Calculated properties

At the DFT (PBEsol) level, SnSi5 (space group Imm2) (at 0.5 GPa) shows a mean atomic volume of 22.0 Å³/atom.